DFT results

Crystal; System; Method; Remark; Result
α-quartz SiO2(0001) with 9.7 geminal silanols per nm²; band of the antisymmetric C-H stretch of CH3 bonded to Si (6 modes per cell) at the reacting site after the step O-H* + SiMe3(NMe2) → O-SiMe3* + HNMe2, 1.4 nm² cell; rev-vdW-DF2; "not checked against measurements; the product may have lower forms"; infrared intensity (per cell, field normal to the surface) 13 km/mol
β-Si₃N₄(0001) with 6.0 NH₂/nm² and 6.0 NH/nm²; "band of the N-H stretch of hydrogen-bonded NH2 bonded to Hf and Si (the higher in wavenumber of 2 such; one mode per cell) at the reacting site before the step N-H* + N-Hf(NH2)3* → (N)2Hf(NH2)2* + NH3 (earlier: HfCl4 binds at N-H and loses Cl as HCl, then NH3 replaces the grafted group's Cl with NH2, releasing HCl (three times)), 1.5 nm² per periodic cell"; rev-vdW-DF2; not checked against measurements; infrared intensity (per cell, field normal to the surface) 27 km/mol
Si(110) slab with H atoms on the remaining surface sites; "band of the Si-Si stretch of SiH3 bonded to Si (mixed with the Si-Si stretch of SiH2 bonded to two Si; motion of the slab's own bonds; one mode per cell) at the reacting site before the step Si2H5* → SiH* + SiH4(g) (at two bonded surface atoms (Si-Si2H5 and Si-H)), 1.3 nm² per periodic cell"; r2SCAN+rVV10; "not checked against measurements; less sure, as it couples to atoms that were held"; infrared intensity (per cell, field normal to the surface) 0.3 km/mol
hydroxylated α-Al₂O₃(0001) surface with 15.3 bridging OH groups per nm²; "band of the bend of OH bonded to two Al (the highest in wavenumber of 3 such; one mode per cell) at the reacting site after the step O-H* + O-Hf(OH)3* → (O)2Hf(OH)2* + H2O (earlier: HfCl4 binds at O-H and loses Cl as HCl, then H2O replaces the grafted group's Cl with OH, releasing HCl (three times)), 1.4 nm² per periodic cell"; DFT-PBEsol; "not checked against measurements; the product may have lower forms; rough, from few k-points"; infrared intensity (per cell, summed over both in-plane directions) 71 km/mol